Within r2SCAN on HSE06 geometries, a vacancy–Y defect pair (VAl–YAl) in α-alumina (charge 0, spin 1/2, about C1 symmetry, nucleus: Al with 6 O at 1.86 to 1.94 Å, 1.89 Å from the atom with the most spin) (remark: a lower, rearranged state exists; the isotropic part lacks core polarization) is found to have an isotropic ²⁷Al hyperfine coupling a of -18.6 MHz and an axial ²⁷Al hyperfine coupling b (A∥ = a + 2b) of 0.88 MHz.
The etch step (*Si)2SiBr2 + F2(g) → (*Si)SiBr2F + *SiF (F2 breaking the Si-Si back bond; once the site has reacted with 1 Br2) on Br/Si(100)-(2×1) with Br-Si-Si-Br dimers (1.18 nm² cell) was studied in HSE06-D3(BJ)//r2SCAN+rVV10 (remark: includes the strain of a crowded layer; its k-points omit Γ, so the gap may be too wide; one ligand starts as a bridge to another atom; other bonds change too), where its theoretical gap of the thin slab with its surface states (after the step, with any gaseous product gone) equals 2.08 eV, its highest occupied level of the slab (after the step, with any gaseous product gone, relative to vacuum) equals -6.28 eV and its lowest unoccupied level of the slab (after the step, with any gaseous product gone, relative to vacuum) equals -4.20 eV.
Within RPBE//rev-vdW-DF2, Al(CH2CHCH2)Cl2 surface species on a Ni2Al3(10-11) slab with aluminum termination (remark: the same calculation in rev-vdW-DF2 missed its lab check on binding energies) is found to have a harmonic free energy of adsorption at 10 Pa (200 °C) of -0.12 eV, a harmonic free energy of adsorption at 10 Pa (300 °C) of 0.19 eV and a harmonic free energy of adsorption at 10 Pa (400 °C) of 0.50 eV.
Within rev-vdW-DF2//r2SCAN+rVV10, the reaction SiHCl3(g) → SiCl3* + H* (dissociative adsorption; SiCl3 goes to the Sn atom and H to the Ge atom) at the two atoms of one dimer (bare Ge and bare Sn) on 2×1-reconstructed clean Ge(001) (2.56 nm² cell) (remark: r2SCAN+rVV10 missed its lab check on barriers) is found to have an activation barrier (from the adsorbed state) of 0.85 eV, a transition-state energy (relative to the separated reactants) of 0.46 eV, a reverse barrier of 1.53 eV and an overall barrier (largest rise from any state to a later one) of 0.85 eV.
The band of the Si-O stretch of OH bonded to Si (mixed with the bend of OH bonded to Si; motion of the slab's own bonds; the higher in wavenumber of 2 such; one mode per cell) at the reacting site after the step O-Hf(C5H5)(NMe2)2* → O-HfH(C5H5)(NMe2)* + MeN=CH2 (earlier: HfCp(NMe2)3 binds at O-H and loses NMe2 as HNMe2) on SiO2(101) (α-cristobalite, 4.9 single silanols/nm²) (1.6 nm² cell) was studied in rev-vdW-DF2 (remark: not checked against measurements; the product may have lower forms), where its infrared intensity (per cell, field normal to the surface) equals 2.9 km/mol.
Within PBE0-D3(BJ)/SMD//B3LYP-D4, Si–O bond cleavage in SiF3-OZr(OH)3 (zirconium silicate cluster model) by HF in aqueous solution (3 further explicit waters, etchant at 1 mol/L, associative path) (remark: this method missed its lab check; in ωB97M-V/SMD it lies below a neighboring minimum, so is no barrier from that side; includes the metal's uptake of water; the metal may hold too few waters; forms with a further bridge, which can be much lower, were left out) is found to have a Gibbs energy of the fourth transition state relative to the separated reactants (H transfer, 25 °C) of -33.1 kJ/mol.
An O atom (bonded to 2 Ga and 1 Zn; 3.50 Å from the defect) at interstitial H (charge -1; as H on metal; nearest metals Ga at 1.6 Å, Zn at 2.4 Å, Ga at 2.8 Å, Zn at 2.9 Å and Ga at 3.0 Å) in amorphous phase of In-Ga-Zn-O with 1:4:1 cation stoichiometry was studied in r2SCAN (remark: not checked against measurements; a learned potential made the glass; usually not the lowest form at this charge; without the cell's charged background, about 0.2 eV higher per unit of positive charge; with the core hole its sign may differ), where its initial-state O 1s binding-energy shift (relative to its element's mean in the defect-free film) equals -0.36 eV and its initial-state O 1s binding-energy shift (relative to the same atom without the defect) equals 0.02 eV.
the reaction NbH3Cp2(g) + 2 SiHCl3(g) + 3/2 H2(g) → NbSi2(s) + 2 CpH(g) + 6 HCl(g) was studied in r2SCAN+rVV10//rev-vdW-DF2 (remark: this method missed its lab check, putting depositions too far uphill), where its electronic reaction energy equals 4.52 eV, its reaction free energy with each gas at 1 bar (200 °C) equals 2.11 eV, its reaction free energy with each gas at 1 bar (300 °C) equals 1.60 eV and its reaction free energy with each gas at 1 bar (400 °C) equals 1.10 eV.
As on N's site next to interstitial N in wurtzite GaN in P63mc (net spin 0 μB at charge +3 and 1 μB at charge +2) was studied in HSE06 (remark: it has rearranged away from the named sites; one charge is never the lowest (negative U)), where its mass-weighted displacement ΔQ between the charge states (+3/+2) equals 12.68 amu^½ Å and its largest displacement of an atom between the charge states (+3/+2) equals 0.97 Å.
Within B3LYP-D4/C-PCM, the first transition state in the aqueous cleavage of the Si-O bond of Si(OH)3-OH by water (no further explicit waters, etchant at 1 mol/L, associative path; at this point: Si-O forms) is found to have a Si-O distance (bond to the leaving group) of 1.705 Å, a magnitude of the imaginary frequency of 105 cm-1, a Si-O distance (forming bond) of 1.950 Å and an angle between the forming bond and the bond to the leaving group of 82 degrees.
Within r2SCAN-D4/SMD//B3LYP-D4 with no outer waters and a literature proton hydration energy, the solution-phase equilibrium [Cr(SO4)(H2O)5]⁺ ⇄ [Cr(SO4)(OH)(H2O)4] + H⁺ (solvent: water) (ligand, in any protonation state: sulfate) (remark: the same calculation in ωB97M-V/SMD missed its lab check; the method's mean absolute error on like measurements is 4.0 log units) is found to have a pKa at 25 °C of -0.1.
Within PBEsol on r2SCAN geometries, Ir on Mo's site in Mo in Im-3m (remark: not checked against measurements) is found to have a solution energy (against bulk Ir) of 0.34 eV.
indium arsenide (InAs) in F-43m (in shear on (110) along [1-10], other stresses relaxed) was studied in r2SCAN, where its true shear stress (at 1.4% shear strain) equals 0.26 GPa, its true shear stress (at 3.5% shear strain) equals 0.65 GPa, its true shear stress (at 7% shear strain) equals 1.28 GPa, its true shear stress (at 10.5% shear strain) equals 1.87 GPa, its true shear stress (at 14% shear strain) equals 2.41 GPa and its true shear stress (at 17.5% shear strain) equals 2.88 GPa.
The reaction N-H* + Al(OMe)3 → N-Al(OMe)2* + MeOH (first ligand exchange) on β-Si3N4(0001) terminated with 6.0 NH2 and 6.0 NH groups per nm² (1.50 nm² cell) was studied in HSE06-D3(BJ)//r2SCAN+rVV10 (remark: not checked against measurements), where its adsorption energy before reaction (negative if bound) equals -2.15 eV, its reaction energy (from the separated reactants to the separated products) equals -0.94 eV, its reaction energy (from the separated reactants to the separated products, at the best site found) equals -1.39 eV, its reaction energy (from the separated reactants to the adsorbed products, before desorption) equals -1.33 eV and its desorption energy of the gaseous product equals 0.39 eV.
Within ωB97M-V/SMD//B3LYP-D4, aqueous-phase rupture of the Nb–N linkage in NbO(OH)2-NHNbO(OH)2, a molecular model of surface-oxidised niobium nitride, by water alone (3 further explicit waters, in pure water, hydrolysis) (remark: this method missed its lab check; the change with temperature is unreliable; the metal has fewer neighbors than in many solids, so may react far more easily than its film; the metal may hold too few waters; ωB97M-V's barriers on metals are below measured ones; forms with a further bridge, which can be much lower, were left out) is found to have a Gibbs energy barrier at 80 °C (largest rise from the reactants or any minimum reached first) of 27.6 kJ/mol, a log10 of the Eyring rate per bond in s⁻¹ (80 °C, in pure water) of 8.8, a Gibbs energy barrier at 160 °C (largest rise from the reactants or any minimum reached first) of 27.0 kJ/mol and a log10 of the Eyring rate per bond in s⁻¹ (160 °C, in pure water) of 9.7.
a single Al adatom on Al(111) with Bi in a quarter of its top layer was studied in RPBE (remark: not checked against measurements; the search for paths was incomplete; a lower route may have been missed; a lower site may have been missed; the adatom is metastable, as it's lower once it enters or rearranges the surface; it may sink or react before it hops; a saddle lies slightly off the traced path; the added element's arrangement is assumed), where its hopping diffusion barrier in the easiest direction equals 0.571 eV and its barrier for exchange with a surface atom equals 0.270 eV.
A H–C defect pair (H_i–C_B) in boron nitride (BN) in F-43m (charge -1, spin 1/2, about Cs symmetry, nucleus: N with 1 C at 1.44 Å and 3 B at 1.53 to 1.61 Å, 1.44 Å from the atom with the most spin, mean of 2 alike) was studied in PBEsol on HSE06 geometries (remark: this charge is never the stable one), where its isotropic ¹⁴N hyperfine coupling a equals 7.49 MHz, its axial ¹⁴N hyperfine coupling b (A∥ = a + 2b) equals 1.47 MHz, its quadrupole coupling eQVzz/h of ¹⁴N equals 1.89 MHz and its net spin on the atom (in its Voronoi cell) equals 0.027 electrons.
the gas-phase conversion of the N,N'-dimethylacetamidinate complex Rh(Me-amd)(CO)2 to RhH(Me-amd)(OH)(CO)2 by oxidative addition of H2O (Me-amd: N,N'-dimethylacetamidinate) was studied in transition-state theory with Eckart tunneling on ωB97M-V//ωB97X-D3(BJ) (remark: this method missed its lab check on rates; may be far slower at low pressure), where its log10 of the rate constant in cm³ molecule⁻¹ s⁻¹ (100 °C, high-pressure limit) equals -38.4, its log10 of the rate constant in cm³ molecule⁻¹ s⁻¹ (200 °C, high-pressure limit) equals -33.2, its log10 of the rate constant in cm³ molecule⁻¹ s⁻¹ (300 °C, high-pressure limit) equals -29.7 and its log10 of the rate constant in cm³ molecule⁻¹ s⁻¹ (400 °C, high-pressure limit) equals -27.2.
An Y–N defect pair (YGe–NO) in alpha-quartz germanium dioxide (charge 0, spin 1, about C1 symmetry, nucleus: Y with 5 O at 2.04 to 2.84 Å and 1 N at 2.56 Å, part of the defect, 2.56 Å from the atom with the most spin) was studied in HSE06, where its net spin on the atom (in its Voronoi cell) equals -0.004 electrons, its net s spin on the atom (in its PAW sphere) equals -0.001 electrons, its net p spin on the atom (in its PAW sphere) equals -0.002 electrons, its net d spin on the atom (in its PAW sphere) equals -0.007 electrons and its net f spin on the atom (in its PAW sphere) equals 0.001 electrons.
Within RPBE ΔSCF on r2SCAN+rVV10 geometries, a C atom (in C2H5; bonded to 3 H and C; one of 2 alike) of the adsorbed product of the step ZnEt* → Zn* + Et* (earlier: ZnEt2 dissociates at its bond to Et) on clean Rh(111) surface (coverage 1.01 per nm²) (remark: its lab check passed, but had no case like this; the product may have lower forms) is found to have a core-level C 1s binding energy (from the Fermi level, calibrated to one measured line) of 283.89 eV.
Within HSE06 on r2SCAN geometries, a Zn atom (bonded to 4 O; 3.97 Å from the defect) at interstitial H (charge -1; as H on metal; nearest metals Zn at 1.7 Å, Zn at 1.7 Å, Zn at 1.9 Å, Zn at 3.1 Å and Zn at 3.2 Å) in amorphous indium zinc oxide with an atomic In:Zn ratio of 1:5 (remark: such values missed their lab check; a learned potential made the glass; usually not the lowest form at this charge) is found to have a quadrupole coupling C_Q of ⁶⁷Zn of 20.8 MHz.
Within PBEsol on r2SCAN geometries, vanadium incorporated on the Pt sublattice in platinum dialuminide (PtAl2) in Fm-3m (rich limits set by the pure elements or spontaneous vacancies, ignoring other compounds) (remark: not checked against measurements) is found to have a solution energy (Pt-rich, V from bulk V) of 4.62 eV and a solution energy (Al-rich, V from bulk V) of 2.02 eV.
[Pb(C6H6O7)(H2O)5]⁰(aq) (distorted pentagonal pyramidal, singlet, ligand bound by 1 carboxyl O, protonated at alcohol O and carboxyl O; ligand, in any protonation state: citrate) was studied in ωB97M-V/SMD//B3LYP-D4 with no outer waters, where its Wiberg bond order from Pb to the ligand's carboxyl O equals 0.36, its lowest Wiberg bond order from Pb to water equals 0.15 and its highest Wiberg bond order from Pb to water equals 0.20.
Within r2SCAN+rVV10, the etch step (*Ge)(*GeH)Ge(OH)2 + H2O(g) + H2O(g) → (*Ge)Ge(OH)3 + *GeH2 + H2O(g) (H2O breaking the Ge-Ge chain bond, with a second H2O as the proton's relay; once the site has reacted with 1 H2O) on hydrogen-terminated germanium (110) with one Ge-H bond per top-layer atom (1.36 nm² cell) (remark: the saddle covers only a later part of the step) is found to have a change in the cell's outward dipole (at the transition state, from the surface before the step) of 0.17 e Å.